the reaction CF3CO* → CCF3* + O* on Ir(100)
functional: rev-vdW-DF2
remark: this method missed its lab check
activation barrier from the adsorbed reactant: 0.63 eV

dissociation of adsorbed CH$_2$C(O)CHCO into adsorbed CHC(O)CHCO and H on Rh(100)
functional: r2SCAN+rVV10//rev-vdW-DF2
remark: the same calculation in rev-vdW-DF2 missed its lab check
activation barrier from the adsorbed reactant: 1.02 eV

reaction Ru(acac)2(CO)2* → Ru(acac)2(CO)* + CO* on Al-terminated RuAl(100) precovered with 22.3 Ru per nm², 1.61 nm² cell, acac: acetylacetonate
functional: optB88-vdW//rev-vdW-DF2
remark: the same calculation in rev-vdW-DF2 missed its lab check on clean surfaces' barriers; the program warned about an electronic state; the search may have missed a lower arrangement of the layer
activation barrier from the adsorbed reactant: 1.23 eV
energy of the transition state relative to the gas-phase reactant: -3.94 eV

reaction Al(N(CH3)2)3* → Al(N(CH3)2)2* + N(CH3)2* on Al/Ni-terminated NiAl(110) precovered with 3.0 (Cp) per nm², 1.64 nm² of surface per periodic cell
functional: rev-vdW-DF2
remark: this method missed its lab check on clean surfaces' barriers; the layer rearranges into a higher form than its reference, and a lower one may exist
activation barrier from the adsorbed reactant: 1.14 eV
energy of the transition state relative to the gas-phase reactant: 0.32 eV

reaction Ru(dmbd)(CO)3* → Ru(CO)3* + dmbd* on Ru(10-15) precovered with 11.8 H per nm², 1.69 nm² cell, dmbd: 2,3-dimethylbutadiene
functional: r2SCAN+rVV10//rev-vdW-DF2
remark: the same calculation in rev-vdW-DF2 missed its lab check on clean surfaces' barriers; an adsorbed state may be short-lived; it may split as it lands; DFT didn't follow the whole path
activation barrier from the adsorbed reactant: 0.73 eV

surface reaction BH$_3$* → BH$_2$* + H* over Mo(321) in the presence of 1.8 adsorbed acac groups per nm², 1.67 nm² cell, acac: acetylacetonate
functional: RPBE//rev-vdW-DF2
remark: the layer has a lower arrangement that the search missed
activation barrier from the adsorbed reactant: 0.05 eV
reverse activation barrier from the separately adsorbed products: 0.31 eV

reaction Cu(hfac)(cod)* → Cu(cyclo[CCH2CH2CHCHCH2CH2CH])(hfac)* + H* on Al-terminated θ-CuAl2(001) precovered with 1.6 hfac per nm², 1.83 nm² cell, cod: 1,5-cyclooctadiene, hfac: hexafluoroacetylacetonate
functional: rev-vdW-DF2
remark: this method missed its lab check on clean surfaces' barriers; the surface itself rearranges; the layer rearranges into a higher form than its reference, and a lower one may exist; an adsorbed state may be short-lived; it may split as it lands; the barrier may be far too high, as the path may not begin at the reactant's lowest pose
activation barrier from the adsorbed reactant: 1.67 eV

surface reaction MoBr$_4$_ad → MoBr$_3$_ad + Br_ad on Si-terminated MoSi$_2$(112) (tetragonal phase) in the presence of 7.3 coadsorbed H per nm², 1.24 nm² of surface per periodic cell
functional: r2SCAN+rVV10//rev-vdW-DF2
remark: the same calculation in rev-vdW-DF2 missed its lab check on clean surfaces' barriers; the surface itself rearranges; the layer rearranges into a higher form than its reference, and a lower one may exist
activation barrier from the adsorbed reactant: 0.06 eV
energy of the transition state relative to the gas-phase reactant: -1.79 eV
energy of the transition state less that on the clean surface, both relative to the gas: 1.18 eV

the reaction SiClCH3* → CH3* + SiCl* on Ni/Si-terminated NiSi(010) (axes b < a < c)
functional: optB88-vdW//rev-vdW-DF2
remark: the same calculation in rev-vdW-DF2 missed its lab check
activation barrier from the adsorbed reactant: 0.83 eV

reaction Al(CH$_3$CH(CH$_2$)CH$_3$)Br* → Al(CH$_3$CH(CH$_2$)CH$_3$)* + Br* on Al-terminated D023-ZrAl$_3$(110)
functional: RPBE//rev-vdW-DF2
activation barrier from the adsorbed reactant: 0.11 eV